Formula	Case	Method	Remark	Result
gas-phase dissociation Ta(OMe) → Ta + OCH3	-	CCSD(T)//ωB97X-D3(BJ)	not checked against measurements; includes a large, rough spin-orbit shift; spin-contaminated; an atom's spin-orbit lowering may be too small	bond dissociation energy at 0 K 4.44 eV
Ru at the Σ9 (111)/(-1-15) asymmetric [1-10] tilt boundary of an fcc Cu bicrystal	solute coverage of one atom per 1.00 nm²	r2SCAN	not checked against measurements	free-surface segregation energy from a substitutional site in bulk Cu (negative if bound) (solute left where the cleavage finds it) 0.32 eV
reaction SiI2N(C(CH3)(NCH3))(CH3)* → SiIN(C(CH3)(NCH3))(CH3)* + I* on Sc/Si-terminated ScSi(010) (axes c < a < b)	-	harmonic transition-state theory on optB88-vdW//rev-vdW-DF2	the same calculation in rev-vdW-DF2 missed its lab check on barriers; the program warned about an electronic state; the saddle is mainly another motion than the bond's breaking	log10 of the forward rate constant in s⁻¹ (200 °C) 12.2; log10 of the forward rate constant in s⁻¹ (300 °C) 12.2; log10 of the forward rate constant in s⁻¹ (400 °C) 12.3; log10 of the backward rate constant in s⁻¹ (300 °C, per site at unit coverages) -3.3
gas-phase reaction SiF3(Me-amd) → SiF3 + Me-amd	Me-amd: N,N'-dimethylacetamidinato	ωB97M-V//PBE0-D3(BJ)	not checked against measurements	bond dissociation enthalpy at 298 K 465.4 kJ/mol; Gibbs energy of reaction at 298 K and 1 bar 408 kJ/mol; Gibbs energy of reaction at 500 K and 1 bar 368 kJ/mol; Gibbs energy of reaction at 700 K and 1 bar 328 kJ/mol